Simulation summary

* MgPd3Sc4 (space group #123): r2SCAN compression modulus 96 GPa
* O6SnV2 (space group #162): r2SCAN compression modulus 225 GPa
* Ge4NiPd3 (space group #6): r2SCAN compression modulus 140 GPa
* Ti5Co4In (space group P4/mmm): r2SCAN compression modulus 137 GPa
* Cu3In7 (space group Im-3m): r2SCAN compression modulus 65 GPa
* SSe2SiY4 (space group #10): r2SCAN compression modulus 80 GPa
* CuF6Ge (space group #14): r2SCAN compression modulus 50 GPa
* Ti3Ga2O (space group P4132): r2SCAN compression modulus 164 GPa
* Gd2Hf2O7 (space group #227): r2SCAN compression modulus 182 GPa
* BaSr5 (space group P-62m): r2SCAN compression modulus 11 GPa
* AgCNiSc2 (space group #123): r2SCAN compression modulus 127 GPa
* Si23Sr (space group #223): r2SCAN compression modulus 83 GPa